| Compound | Symmetry | Theory | Volume [Å³/atom] |
|---|---|---|---|
| Rb2NbBr6 | Fm-3m | AM05 | 33.6 |